Computed values

1. ScBrI2 (space group C2/m), at 3 GPa: rVV10 lowest optical phonon at the zone centre (negative if imaginary) 46.82 cm⁻¹
2. LaY4Cu (space group P4/mmm), on the lattice of LaY4Ag: DFT-r2SCAN resistivity times mean free path, ρλ (along c) 18.37 10⁻¹⁶ Ω m²
3. MgCd4Se5 (space group I-4m2): WC formation energy -0.69 eV/atom
4. CaMgAl (space group P4/nmm), at 2 GPa: DFT-HSE06 computed band gap 0.00 eV
5. Mo4Cu (space group I4/m): DFT-PBEsol shear modulus (Hill average) 67.70 GPa, Young's modulus (Hill average) 186.1 GPa, elastic constant C11 356.1 GPa, elastic constant C12 168.2 GPa, elastic constant C13 202.8 GPa, elastic constant C33 362.1 GPa
6. Sc2RuNi (space group P4/mmm): SevenNet-0 (machine-learned potential) lowest optical phonon at the zone centre (negative if imaginary) 65.14 cm⁻¹
7. HfNb2VC4 (space group P4/mmm): PET-MAD-S 1.6 (machine-learned potential) lowest optical phonon at the zone centre (negative if imaginary) 141.2 cm⁻¹
8. VRu2Si (space group P4/mmm): WC (remark: doubtful: it includes the strain energy of another functional's geometry) formation energy -0.53 eV/atom
9. V4In3 (space group P6/mmm): DFT-HSE06 (remark: not the ground state; doubtful) lowest optical phonon at the zone centre (negative if imaginary) -178.1 cm⁻¹
10. Ga5BN6 (space group P3m1): GFN1-xTB (tight binding) elastic constant C11 -21.24 GPa, elastic constant C12 288.4 GPa, elastic constant C13 70.85 GPa, elastic constant C33 251.9 GPa, elastic constant C44 51.87 GPa
11. half-Heusler LuNiSb (space group F-43m), at 8 GPa: DFT-r2SCAN (remark: without LO-TO splitting) highest zone-center phonon 216 cm-1
12. Co5Pd (space group P-3m1): DFT (LDA) magnetic moment 1.42 μB/atom